Computed values

[HSE06 hybrid DFT] a C dangling bond (backed by three C) with added H near the interface of SiO2 on diamond(111), 0.9 Å into the diamond from interface 2 (remark: one site in one model; a lower structure may be missing; not checked against measurements): binding energy (positive if bound) relative to interstitial H 3.0 Å into the diamond (Fermi level at the VBM of diamond) = 5.67 eV, binding energy (positive if bound) relative to interstitial H 3.0 Å into the diamond (Fermi level at mid-gap of diamond) = 7.17 eV, binding energy (positive if bound) relative to interstitial H 3.0 Å into the diamond (Fermi level at the CBM of diamond) = 3.70 eV